formula	functional	energy relative to the starting structure [eV]
ZrO2: monoclinic ZrO2 with 1 Nb added, and 2 O and 1 Zr removed, in charge state +2, structure fb6614	PBEsol	-0.21
Si: the Si(001) surface with 1 B, 1 C, 1 Si and 1 H added, structure d01f06	r2SCAN	-0.42
HfO2: monoclinic HfO2 with 1 O and 2 Ta added, and 2 Hf removed, in charge state +1, structure 596c63	r2SCAN	-2.47
SiC: 4H-SiC with 3 Cl and 1 Si added, in charge state +2, structure 500890	PBEsol	1.93
GaN: GaN with 1 C, 1 Mg and 1 H added, and 1 Ga and 2 N removed, structure ab5ad5	r2SCAN	-1.89
Ge: germanium with 2 C added and 3 Ge removed, structure c4e0d2	PBEsol	0.00
SiO2: α-quartz with 1 Al and 1 H added, and 2 O and 1 Si removed, in charge state +2, structure be6b2f	PBEsol	-1.15
Ru: the Ru(0001) surface with 4 Cl added, structure c27e5b	r2SCAN	-2.97
BN: monolayer hexagonal BN with 1 Al and 4 C added, and 1 B removed, structure 74b442	PBEsol	-0.33
GaAs: GaAs with 1 Te added and 3 As removed, in charge state −1, structure 3885e4	PBEsol	0.08
Al2O3: α-Al2O3 with 2 N added and 1 O removed, in charge state −2, structure a189a6	PBEsol	0.03
MgO: MgO with 1 C, 2 O, 1 Ti and 1 H added, and 1 Mg removed, in charge state +1, structure 8f6919	r2SCAN	-11.32